Simulation summary

| Compound | Space group | Case | Theory | Remark | Result |
|---|---|---|---|---|---|
| Hf3Au2CuAl3 | P-62m | (10-10) surface, 5.8 Å film | GGA-PBEsol | - | work function 4.03 eV |
| Li2TlAsI6 | - | film with its surfaces parallel to the (11-20) planes, film thickness ~11 Å, plane indexed on the ordered lattice, Br replacing the outermost I atoms | HSE | doubtful: a label or description may not fit the structure that was computed | computed smallest direct gap 2.414 eV |
| ordered In0.625Ga0.375Te0.5Se0.5 | P3m1, #156 | As substitutional on Se (site 2 of 4), on 1 of 12 sublattice sites | r²SCAN+D3(BJ)-ATM | doubtful: the moment doesn't fit the electron count, so bands are partly filled on this k-mesh | net spin moment of the cell 0.556 μB; largest spin moment on one atom 0.125 μB |
| ordered Ga0.875Al0.125P0.5As0.5 | P3m1, #156 | - | HSE | doubtful: it includes the strain energy of another functional's geometry | formation energy -0.50 eV per atom |
| Mg3Y3Zn2Al | P-62m | (10-10) surface, 13.1 Å film | LDA | - | density of states within about 0.2 eV of the Fermi level 0.864 states/eV per atom |
| Sr3Si2As4 | C2/c | (001) surface, 6.2 Å film | GGA-PBEsol | - | surface energy 0.46 J/m² |
| full-Heusler MnCo2Ge | - | Cr substitutional on Co, on 1 of 16 sublattice sites | MACE-MPA-0 (machine-learned potential) | - | substitution energy 0.39 eV |
| VRh3 | Pm-3m, #221 | Cr substitutional on vanadium, on 1 of 8 sublattice sites | TASK | doubtful | density of states within about 0.4 eV of the Fermi level 0.778 states/eV per atom; spin polarisation near the Fermi level 12.24 %; net spin moment of the cell 2.959 μB; largest spin moment on one atom 3.343 μB |
| TiBr2I | Ama2 | - | MS2 | - | magnetic moment 0.05 μB per atom |
| Sr4Mg3 | I4/mmm, #139 | (110) face, 8.6 Å thick film | HSE | doubtful: it includes the strain energy of another functional's geometry | surface energy 0.40 J/m² |
| 4H-Ge | - | substitutional Cr dopant (site 2 of 2), on 1 of 32 sublattice sites | GGA-PBEsol | doubtful: the moment doesn't fit the electron count, so bands are partly filled on this k-mesh | computed gap between filled and empty levels 0.000 eV |
| Al4NP2As | Pmm2, #25 | neutral vacant P site (site 1 of 2), supercell of 32 atoms | GGA-PBEsol | doubtful: the moment doesn't fit the electron count, so bands are partly filled on this k-mesh | net spin moment of the cell 0.563 μB; largest spin moment on one atom 0.032 μB |
| K2Cd3SnP4 | Cm, #8 | (010) face, 8.6 Å thick film | HSE | - | computed band gap 1.15 eV |
| BeZnHg3Te5 | P1, #1 | - | LDA | doubtful: it includes the strain energy of another functional's geometry | energy of mixing from BeZn4Te5 and BeHg4Te5 in the I-4 structure 3.090 meV/atom |
| ScInSe2 | R3m | As substituting for Se (site 1 of 2), 1 in 26 | GGA-PBEsol | - | substitution energy 1.44 eV |
| UNi2As2 | P4/nmm, #129 | (100) face, 8.3 Å thick film | BEEF-vdW | - | work function 4.46 eV |